β-Si3N4(0001) (6.0 NH2/nm², 6.0 NH/nm²) after F substitution of 0.7 NH2/nm², reaction NH2(surface) + HF(g) → F(surface) + NH3(g), in-plane supercell area: 1.50 nm2 by HSE06//r²SCAN+rVV10 (remark: not checked against measurements) -> coverage-averaged reaction energy, 0 → this coverage -1.06 eV
initially bare MgO(100), after adsorbing 5.7 HCl per nm², reaction HCl(g) → HCl(surface, split or whole), 1.41 nm² cell by HSE06//r²SCAN+rVV10 (remark: not checked against measurements; a rebuilt layer, which a real surface needn't reach) -> coverage-averaged reaction energy, 0 → this coverage -1.16 eV, interval-averaged reaction energy (coverage from 2.8/nm² to the current coverage) -1.06 eV
I-covered Pt(111) at a coverage of 7.5 I atoms/nm², starting from the clean surface, reaction I(g) → I(surface), in-plane supercell area: 0.80 nm2 by RPBE//r²SCAN+rVV10 (remark: r2SCAN+rVV10 missed its lab check; a rebuilt layer, which a real surface needn't reach; r2SCAN+rVV10's magnetism here may be an artefact) -> coverage-averaged reaction energy, 0 → this coverage -1.65 eV
Si(111), with one H on each top Si atom, after replacing 2.6 H per nm² by I, reaction H(surface) + 1/2 I2(g) → I(surface) + 1/2 H2(g), 1.15 nm² cell by r²SCAN+rVV10 (remark: this method missed its lab check on metals) -> coverage-averaged reaction energy, 0 → this coverage -1.05 eV
AlN(10-10) surface carrying 6.5 adsorbed fluorine atoms per nm², with no adsorbates beforehand, reaction HF(g) → F(surface) + 1/2 H2(g), in-plane supercell area: 0.93 nm2 by HSE06//r²SCAN+rVV10 (remark: not checked against measurements; a rebuilt layer, which a real surface needn't reach) -> coverage-averaged reaction energy, 0 → this coverage -1.35 eV
initially clean Ge(100)-p(2×2) with buckled dimers after adsorption of 1.6 Cl atoms per nm², reaction Cl(g) → Cl(surface), in-plane supercell area: 1.28 nm2 by r²SCAN+rVV10 (remark: this method missed its lab check on metals) -> coverage-averaged reaction energy, 0 → this coverage -3.58 eV
hydroxylated (111) surface of bixbyite In2O3 with 3.4 bridging OH groups per nm², following adsorption of 4.5 HCl per nm², reaction HCl(g) → HCl(surface, split or whole), in-plane supercell area: 1.78 nm2 by HSE06//r²SCAN+rVV10 (remark: not checked against measurements; a rebuilt layer, which a real surface needn't reach) -> coverage-averaged reaction energy, 0 → this coverage -1.35 eV, interval-averaged reaction energy (coverage from 3.4/nm² to the current coverage) -0.94 eV
initially bare Al(111), after adsorbing 10.9 S per nm², reaction 1/2 S2(g) → S(surface), 0.83 nm² cell by r²SCAN+rVV10 (remark: this method missed its lab check; a rebuilt layer, which a real surface needn't reach) -> coverage-averaged reaction energy, 0 → this coverage -2.58 eV, interval-averaged reaction energy (coverage from 7.3/nm² to the current coverage) -2.59 eV
Si0.5Ge0.5(100)-(2×1), initially with one Cl on each dimer atom, in which 3.3 Cl per nm² have been swapped for F, reaction Cl(surface) + HF(g) → F(surface) + HCl(g), in-plane supercell area: 1.23 nm2 by rev-vdW-DF2//r²SCAN+rVV10 (remark: r2SCAN+rVV10 missed its lab check on metals; one random arrangement of the alloy) -> coverage-averaged reaction energy, 0 → this coverage -0.13 eV, interval-averaged reaction energy (coverage from 1.6/nm² to the current coverage) -0.13 eV
4H-SiC(0001) with 1 ML of OH atop Si, after OH-to-F exchange at 1.0 sites per nm², reaction OH(surface) + 1/2 F2(g) → F(surface) + 1/2 O2(g) + 1/2 H2(g), in-plane supercell area: 0.98 nm2 by RPBE//r²SCAN+rVV10 (remark: r2SCAN+rVV10 missed its lab check on metals; on the hexagonally stacked one of this polytype's two terraces; the starting surface has a lower form) -> coverage-averaged reaction energy, 0 → this coverage -0.64 eV
previously adsorbate-free (-111) face of monoclinic-phase ZrO2 in which 6.8 oxygen atoms per nm² have been exchanged for sulfur, reaction O(surface) + 1/2 S2(g) → S(surface) + 1/2 O2(g), in-plane supercell area: 1.33 nm2 by r²SCAN+rVV10 (remark: not checked against measurements) -> coverage-averaged reaction energy, 0 → this coverage 1.91 eV
initially clean rutile TiO2(110) with 0.9 O atoms per nm² each replaced by 2 Br atoms, reaction O(surface) + Br2(g) → 2 Br(surface) + 1/2 O2(g), in-plane supercell area: 1.15 nm2 by r²SCAN+rVV10 (remark: not checked against measurements; a rebuilt layer, which a real surface needn't reach; sensitive to the slab's thickness) -> coverage-averaged reaction energy, 0 → this coverage 0.09 eV